Compound & Space group & Method & Result \\
\hline
AgPb$_{5}$Br$_{12}$ & C2/m, No. 12 & r2SCAN+rVV10 & average partial charge on silver by Bader partitioning 0.68 e; average partial charge on lead by Bader partitioning 1.18 e; average partial charge on bromine by Bader partitioning -0.55 e \\
ordered In$_{0.25}$Al$_{0.75}$Sb & P-43m, No. 215 & r2SCAN+rVV10 & average partial charge on indium by Bader partitioning 0.51 e; average partial charge on aluminum by Bader partitioning 1.80 e; average partial charge on antimony by Bader partitioning -1.47 e \\